HSE06 on r²SCAN geometries run on amorphous InGaZnO₄, O atom (bonded to 2 In and 1 Ga; 3.13 Å from the defect) at an O vacancy holding two H (charge 0; as two H on metals; the missing O was bonded to 1 In, 1 Ga and 1 Zn; nearest metals Ga at 1.8 Å, Zn at 2.2 Å, In at 2.3 Å, Zn at 2.8 Å and Ga at 3.6 Å) (remark: such values missed their lab check; a learned potential made the glass; includes a lasting rearrangement of the glass) finished: ¹⁷O quadrupolar coupling constant C_Q = 6.86 MHz